According to HSE06 on r2SCAN geometries, fluorine-doped GeO2 in the rutile (P42/mnm) structure (F on 2.08% of O sites, 1.5×10²¹ F atoms per cm³) (periodic array of neutral dopants, at the undoped r2SCAN lattice, no spin-orbit coupling) (remark: this method missed its lab check) has a theoretical change in the band gap (undoped host with as many electrons in jellium) of -0.132 eV, a rise of the absorption edge (undoped host with as many electrons in jellium) of 1.462 eV, an optical effective mass (undoped host with as many electrons in jellium) of 0.455 m_e and a unscreened plasma energy (undoped host with as many electrons in jellium) of 2.13 eV.
At the r2SCAN level, an O atom (bonded to 1 In, 2 Ga and 1 Zn; 3.05 Å from the defect) at an O vacancy with one H 3.5 Å away (charge -1; as H on metal; the missing O was bonded to 2 In and 1 Ga; the metals nearest to the vacant site are In at 1.7 Å, In at 1.8 Å, In at 2.1 Å, In at 3.0 Å and In at 3.6 Å) in amorphous In-Ga-Zn oxide (In:Ga:Zn = 4:1:1) (remark: such values missed their lab check; a learned potential made the glass; it may ionize in a larger cell; metals trap two of the electrons, and in HSE06 such forms are almost never as stable as charge +1) shows a quadrupole coupling C_Q of ¹⁷O of 4.54 MHz and a field-gradient asymmetry η of 0.21.
At the r2SCAN+rVV10 on rev-vdW-DF2 geometries level, an ordered monolayer of the phosphonic acid C12H27O3P (R-PO(OH)2 → RPO3H* + ½ H2, R = dodecyl) on adsorbate-free Ru(0001) surface (3.97 molecules per nm², 1 per cell) (remark: this kind of calculation missed its lab check; such changes were mostly too negative) shows a change in work function on coating of -2.57 eV.
At the r2SCAN+rVV10 level, a single Y adatom on diamond(111), with one H on each top C atom shows a distance to the nearest H atom (at the easiest hop's saddle) of 3.00 Å, a height above the clean surface's outermost atom (at the easiest hop's saddle) of 2.74 Å, a Bader charge (at the easiest hop's saddle) of 0.12 e and a magnitude of its Hirshfeld spin moment (at the easiest hop's saddle) of 0.90 μB.
At the r2SCAN+rVV10 level, F-substituted rutile SnO2(110) (initially bare, 0.8 O/nm² replaced, 2 F per O) (1.29 nm² cell) (remark: from a provisional projection; sensitive to the slab's thickness) shows a mean F-Sn ICOHP (added F bonded to 2 Sn) of -3.59 eV and a mean F-Sn bond order ICOBI (added F bonded to 2 Sn) of 0.33.
At the r2SCAN-D4/SMD//B3LYP-D4 level, the aqueous cleavage of the Si-P bond of SiF3-PH2 (a cluster model of phosphorus-doped silicon) by F⁻ (3 further explicit waters, etchant at 1 mol/L, associative path) (remark: this method missed its lab check; no saddle was found, so a constrained structure stands in for it; in ωB97M-V/SMD it lies below a neighboring minimum, so is no barrier from that side) shows a Gibbs energy of the first transition state relative to the separated reactants (Si-F forms, 25 °C) of 31.1 kJ/mol.
At the LAK with a full core hole on r2SCAN geometries level, an O atom (neighbours Ga at 1.77 Å (which has 4 O), Zn at 1.93 Å (4 O), Zn at 2.06 Å (4 O)) in amorphous gallium-zinc oxide (1:1 Ga:Zn) (defect-free, quenched sample 2, 1 eV broadening, energy scale calibrated to ZnO's measured peak) (remark: not checked against measurements; a learned potential made the glass) shows a peak cross-section of the O K-edge absorption (1st of 4 peaks) of 0.79 Mb, a peak cross-section of the O K-edge absorption (2nd of 4 peaks) of 0.81 Mb, a peak cross-section of the O K-edge absorption (3rd of 4 peaks) of 0.82 Mb and a peak cross-section of the O K-edge absorption (4th of 4 peaks) of 0.47 Mb.
According to rev-vdW-DF2, As in place of one Ni atom 3.4 Å below the ferromagnetic Ni(100) surface (remark: this method missed its lab check on pure metals) has a substitution energy (As taken from gaseous AsH3 minus 3/2 H2, Ni returned to ferromagnetic solid Ni) of -1.31 eV and a segregation energy (from the like site 5.2 Å deep, negative if this site is favored) of 0.02 eV.